Calculated properties

H2Al2SO3, 2D form
functional: DFT (PBEsol)
remark: doubtful: the cell and its end members may not have kept one structure
ΔE_mix vs. isostructural 2D HAlO2 and 2D HAlS2: 26.60 meV per atom